Computed values

r2SCAN+rVV10 predicts that the band of the rock of CH3 bonded to Al (mixed with the Al-C stretch of CH3 bonded to Al; the higher in wavenumber of 2 such; one mode per cell) at the reacting site after the step AlMe3 → AlMe2* + Me* on bare Ru(0001) (1.0 nm² cell) (remark: the product may have lower forms) has a share of the assigned vibration in the band of 52 %.

r2SCAN+rVV10 predicts that the band of the in-plane vibration of H bonded to three Mo (mixed with the up-and-down vibration of H bonded to three Mo; the higher in wavenumber of 2 such; one mode per cell) at the reacting site after the step NMe2* → MeN=CH2* + H* (earlier: NMe2 is adsorbed alone) on adsorbate-free Mo(110) (1.1 nm² cell) (remark: the product may have lower forms) has a share of the assigned vibration in the band of 59 %.

r2SCAN+rVV10 gives the band of the rock of NH2 bonded to Si (mixed with the wag of NH2 bonded to Hf and Si; the higher in wavenumber of 2 such; 2 modes per cell) at the reacting site after the step N-H* + HfBr4 → N-HfBr3* + HBr on β-phase Si$_{3}$N$_{4}$ (0001) surface with areal densities of 6.0 NH$_{2}$/nm² and 6.0 NH/nm² (1.5 nm² cell) (remark: the product may have lower forms) a share of the assigned vibration in the band of 59 %.

r2SCAN+rVV10 predicts that the band of the antisymmetric deformation of CH3 bonded to C (mixed with the scissor of CH2 bonded to C and N; 4 modes per cell) at the reacting site before the step O-H* + O-SiH2(NEt2)* → (O)2SiH2* + HNEt2 (earlier: SiH2(NEt2)2 binds at O-H and loses NEt2 as HNEt2) on OH-terminated amorphous InGaZnO$_{4}$ (6.9 OH nm⁻²) (1.2 nm² cell) (remark: one small patch, and a learned potential made the glass) has a share of the assigned vibration in the band of 77 %.

r2SCAN+rVV10 predicts that the band of the symmetric Si-O stretch of O bonded to C and Si (mixed with the skeletal bend at Si bonded to C and three O; one mode per cell) at the reacting site after the step O-H* + Si(nPr)(OMe)3 → O-Si(nPr)(OMe)2* + MeOH on OH-terminated α-cristobalite SiO$_{2}$(101) with 4.9 single Si-OH groups per nm² (1.6 nm² cell) (remark: the product may have lower forms) has a share of the assigned vibration in the band of 41 %.

r2SCAN+rVV10 predicts that the band of the antisymmetric deformation of CH3 bonded to N (mixed with the antisymmetric deformation of CH3 bonded to C; 2 modes per cell) at the reacting site after the step Ge-H* + Hf(NEtMe)4 → Ge-NEtMe* + HfH(NEtMe)3 on H-terminated Ge(100)-(2×1) (one H per dimer atom) (1.3 nm² cell) (remark: the product may have lower forms) has a share of the assigned vibration in the band of 68 %.

r2SCAN+rVV10 gives the band of the twist of NH2 bonded to two Hf (one mode per cell) at the reacting site after the step N-H* + MoO2Cl2 → N-MoO2Cl* + HCl on aminated monoclinic HfO2(001), with 3.8 bridging NH2 and 3.8 bridging OH per nm² (1.1 nm² cell) (remark: the product may have lower forms) a share of the assigned vibration in the band of 75 %.

r2SCAN+rVV10 predicts that the band of the bend of OH bonded to Si (mixed with the Si-O stretch of OH bonded to Si; motion of the slab's own bonds; one mode per cell) at the reacting site before the step O-H* + MoO2Cl2 → O-MoO2Cl* + HCl on Si0.5Ge0.5(100), with OH on each dimer's Si and H on its Ge, on alternate sides of the row (1.2 nm² cell) (remark: one random arrangement of the alloy) has a share of the assigned vibration in the band of 42 %.

r2SCAN+rVV10 gives the band of the bend of OH bonded to two Al and Ti (mixed with the bend of OH bonded to two Al; the 4th highest in wavenumber of 4 such; one mode per cell) at the reacting site after the step O-SiMe3* + TiCl4 → O-TiCl3* + SiMe3Cl (earlier: SiMe3(NMe2) binds at O-H and loses NMe2 as HNMe2) on hydroxyl-terminated α-Al$_{2}$O$_{3}$(0001) (15.3 μ-OH/nm²) (1.4 nm² cell) (remark: the product may have lower forms) a share of the assigned vibration in the band of 60 %.

r2SCAN+rVV10 gives the band of the skeletal bend at CH bonded to two C and Ru (mixed with the C-C stretch of CH bonded to two C and Ru; the highest in wavenumber of 3 such; one mode per cell) at the reacting site after the step Ru(EtCp)2 → C14H17Ru* + H* (Ru(EtCp)2 dissociates at a C-H bond of an ethyl's CH3) on Ir(111), with a quarter layer of O in fcc hollows (2×2) (1.0 nm² cell) (remark: the product may have lower forms) a share of the assigned vibration in the band of 21 %.

r2SCAN+rVV10 gives the band of the symmetric La-O stretch of OH bonded to Hf and two La (mixed with the antisymmetric La-O stretch of O bonded to Hf and three La; skeletal bend at Hf bonded to two Cl and four O; one mode per cell) at the reacting site after the step O-HfCl3* + H2O → O-HfCl2(OH)* + HCl (earlier: HfCl4 binds at O-H and loses Cl as HCl) on hydroxylated hexagonal La2O3(0001), with 10.0 OH per nm² (1.2 nm² cell) (remark: one of several forms of this termination; the product may have lower forms; less sure, as it couples to atoms that were held) a share of the assigned vibration in the band of 25 %.

r2SCAN+rVV10 predicts that the band of the bend of OH bonded to three Rh (mixed with the antisymmetric Rh-O stretch of OH bonded to three Rh; 2 modes per cell) at the reacting site after the step H2O → OH* + H* (H2O dissociates at a bond to H) on adsorbate-free Rh(111) (1.0 nm² cell) (remark: the product may have lower forms) has a share of the assigned vibration in the band of 79 %.

r2SCAN+rVV10 predicts that the band of the bend of CH bonded to two C and Si (mixed with the bend of CH bonded to two C; C-C stretch of CH bonded to two C; the highest in wavenumber of 3 such; one mode per cell) at the reacting site after the step Si-H* + CoCp2 → Si-C5H5* + CoH(C5H5) on H-terminated Si(100)-(2×1) (one H per dimer atom) (1.2 nm² cell) (remark: the product may have lower forms) has a share of the assigned vibration in the band of 46 %.

r2SCAN+rVV10 predicts that the band of the rock of NH2 bonded to Al (mixed with the wag of NH2 bonded to Al; the higher in wavenumber of 2 such; one mode per cell) at the reacting site after the step N-H* + HfCl4 → N-HfCl3* + HCl on AlN(10$\bar{1}$0) with NH$_{2}$ and H coadsorbed one per site on all first-layer Al and N atoms respectively (0.9 nm² cell) (remark: noisy force constants; the product may have lower forms) has a share of the assigned vibration in the band of 40 %.

r2SCAN+rVV10 predicts that the band of the wag of SH2 bonded to Zn (mixed with the rock of SH2 bonded to Zn; the higher in wavenumber of 2 such; one mode per cell) at the reacting site after the step S-H* + SiMe3(NMe2) → S-SiMe3* + HNMe2 on one-third dissociated H$_{2}$S monolayer on zinc-blende ZnS(110) (one molecule per surface Zn, fragments SH and H) (1.2 nm² cell) (remark: the product may have lower forms) has a share of the assigned vibration in the band of 60 %.